Simulation summary

According to r2SCAN ΔSCF on r2SCAN+rVV10 geometries, an F atom (bonded to Cl) of intact adsorbed ClF3 on bare m-HfO₂(-111) surface (coverage 0.76 per nm²) (remark: not checked against measurements; at best metastable, as a reacted form is lower; less sure, as electrons probably drifted into a level that the hole pulls down) has a F 1s core-level shift relative to F bonded to Cl in gas-phase ClF₃ (heavy-atom neighbor at 1.61 Å) of -5.21 eV and a final-state (screening) part of the F 1s shift (relative to F bonded to Cl in gaseous ClF3, 1.61 Å from its heavy neighbour) of -2.60 eV. According to HSE06 ΔSCF on r2SCAN+rVV10 geometries, an F atom (bonded to Xe) of intact adsorbed XeF2 on bare m-ZrO₂(-111) surface (coverage 0.75 per nm²) (remark: not checked against measurements; at best metastable, as a reacted form is lower; less sure, as electrons probably drifted into a level that the hole pulls down) has a F 1s XPS chemical shift referenced to the F atom bonded to Xe in the free XeF₂ molecule of -0.75 eV. At the r2SCAN ΔSCF on r2SCAN+rVV10 geometries level, an F atom (bonded to Si of the surface; F-surface Si 1.57 Å) of reacted MoF6 (split into F3Mo (on N) and 3 × F (on Si)) on clean β-Si₃N₄(0001) surface (coverage 0.67 per nm²) (remark: not checked against measurements; the surface is metastable, as it has a lower form; other products may be lower) shows a F 1s XPS chemical shift referenced to the F atom bonded to Mo in the free MoF₆ molecule of -1.49 eV, an initial-state contribution to the fluorine 1s chemical shift from fluorine bonded to molybdenum in MoF₆ vapour of -1.35 eV and an electronic relaxation part of the fluorine 1s XPS shift, referenced to F attached to Mo in MoF₆ vapour of -0.14 eV. At the r2SCAN ΔSCF on r2SCAN+rVV10 geometries level, an F atom (in F5Mo; bonded to Mo, and to W of the surface; one of 2 alike) of reacted MoF6 (split into F5Mo (on O and W) and F (on W)) on W(110) with one threefold-site O atom per two top-layer W atoms (2×1 periodicity) (coverage 0.88 per nm²) (remark: not checked against measurements; other products may be lower) shows a F 1s BE shift (after adding the work function of the surface without adsorbates, reference: F attached to Mo in MoF₆ vapor) of -3.55 eV, a F 1s BE shift, initial-state part (adsorbate-free surface WF added, reference: F bonded to Mo in gas-phase MoF₆) of -0.96 eV and an electronic relaxation part of the work-function-corrected fluorine 1s XPS shift vs. F attached to Mo in MoF₆ vapour (Φ of the adsorbate-free surface added) of -2.59 eV.